[r²SCAN] HgAl2Se2Te2 (space group C2): hole mass (harmonic mean over directions) = 0.366 m_e
[GGA-PBEsol] LiRhSe2 (space group R-3m): hole mass (harmonic mean over directions) = 1.795 m_e, shear modulus (Hill average) = 25.83 GPa, Young's modulus (Hill average) = 67.57 GPa, elastic constant C11 = 132.9 GPa, elastic constant C12 = 53.91 GPa
[GGA-PBEsol] SrHfP2O8 (space group P-3m1): hole mass (harmonic mean over directions) = 2.082 m_e, shear modulus (Hill average) = 44.50 GPa, Young's modulus (Hill average) = 111.8 GPa, elastic constant C11 = 179.6 GPa, elastic constant C12 = 84.36 GPa
[GGA-PBEsol] Ir4P4Te3S (space group R3): hole mass (harmonic mean over directions) = 0.375 m_e, shear modulus (Hill average) = 107.8 GPa, Young's modulus (Hill average) = 269.4 GPa, highest zone-centre vibration of the computed cell = 406.9 cm⁻¹, energy of mixing from IrPTe and IrPS in the P213 structure = 63.92 meV/atom, Poisson's ratio (Hill average) = 0.250
[r²SCAN] Cu2HgCl2Br2 (space group C2) (remark: doubtful: the gap is so narrow that the bands may be inverted): hole mass (harmonic mean over directions) = 0.906 m_e
[rVV10] VBrCl (space group P3m1) (remark: not the ground state; doubtful): hole mass (harmonic mean over directions) = 3.972 m_e
[r²SCAN] NaAcPH (space group P4/nmm): hole mass (harmonic mean over directions) = 0.620 m_e
[GGA-PBEsol] Sn2SSeTe2 (space group C2): hole mass (harmonic mean over directions) = 0.203 m_e, shear modulus (Hill average) = 12.33 GPa, Young's modulus (Hill average) = 31.07 GPa, Poisson's ratio (Hill average) = 0.260, longitudinal speed of sound in a polycrystal = 2.615 km/s
[r²SCAN] SnGeSi8 (space group Cm): hole mass (harmonic mean over directions) = 0.204 m_e, highest zone-centre vibration of the computed cell = 499.3 cm⁻¹, energy of mixing from GeSi4 and SnSi4 in the C2/m structure = 5.548 meV/atom
[r²SCAN] BeInAlS4 (space group I-4) (remark: doubtful): hole mass (harmonic mean over directions) = 1.937 m_e
[GGA-PBEsol] BaSe2Te (space group Cc) (remark: doubtful): hole mass (harmonic mean over directions) = 0.538 m_e
[TM] InSiCN (space group P3m1): hole mass (harmonic mean over directions) = 0.534 m_e
[r²SCAN] LaRuBiO6 (space group P312) (remark: doubtful): hole mass (harmonic mean over directions) = 1.842 m_e
[rVV10] B2Cl3I3 (space group Pm) (remark: doubtful): hole mass (harmonic mean over directions) = 2.155 m_e
[OFR2] AlPOSe3 (space group P1) (remark: doubtful): hole mass (harmonic mean over directions) = 1.170 m_e
[AM05] Li2CaGeSe2S2 (space group Fmm2): hole mass (harmonic mean over directions) = 0.625 m_e
[LDA] TiSiO4 (space group Cmmm): hole mass (harmonic mean over directions) = 1.728 m_e, shear modulus (Hill average) = 154.7 GPa, Young's modulus (Hill average) = 390.9 GPa, Poisson's ratio (Hill average) = 0.264, longitudinal speed of sound in a polycrystal = 10.54 km/s
[EV93] Cs2MgI3Cl (space group Immm) (remark: doubtful): hole mass (harmonic mean over directions) = 4.830 m_e
[GGA-PBEsol] Fr2In2I3Br (space group Pm) (remark: doubtful): hole mass (harmonic mean over directions) = 0.961 m_e
[LDA+U] Mg3In2Se6 (space group R3): hole mass (harmonic mean over directions) = 0.457 m_e
[PBEsol+D3(BJ)] As4Se5 (space group P21/m) (remark: doubtful): hole mass (harmonic mean over directions) = 0.791 m_e
[r²SCAN] ZrSi5N8 (space group F-43m): hole mass (harmonic mean over directions) = 1.567 m_e, highest zone-centre vibration of the computed cell = 1081 cm⁻¹, energy of mixing from Si3N4 and Zr3N4 in the Fd-3m structure = 194.1 meV/atom
[r2SCAN+rVV10] BeCd4Se2Te3 (space group Cm): hole mass (harmonic mean over directions) = 0.281 m_e
[AM05] Mg2CdS2Se (space group Cmc21): hole mass (harmonic mean over directions) = 0.621 m_e
[vdW-DF] Na2SrSnBr6 (space group R3) (remark: doubtful): hole mass (harmonic mean over directions) = 2.741 m_e
[MGGAC] KInS2 (space group P3m1) (remark: doubtful): hole mass (harmonic mean over directions) = 0.964 m_e
[HSE] Ra2YAsO6 (space group Fm-3m) (remark: doubtful): hole mass (harmonic mean over directions) = 1.726 m_e
[WC] Mg3GeS4 (space group I-42m): hole mass (harmonic mean over directions) = 0.870 m_e
[r²SCAN] Ca4NPSe (space group Cmcm): hole mass (harmonic mean over directions) = 0.394 m_e, highest zone-centre vibration of the computed cell = 533.5 cm⁻¹
[GGA-PBEsol] CaMg5P4 (space group P-3m1): hole mass (harmonic mean over directions) = 0.309 m_e, shear modulus (Hill average) = 35.55 GPa, Young's modulus (Hill average) = 89.49 GPa, elastic constant C11 = 117.0 GPa, elastic constant C12 = 49.76 GPa
[GGA-PBEsol] NaLiTiTeO6 (space group R3) (remark: doubtful): hole mass (harmonic mean over directions) = 3.688 m_e
[GGA-PBEsol] Ge4S5O3 (space group P1) (remark: doubtful): hole mass (harmonic mean over directions) = 1.959 m_e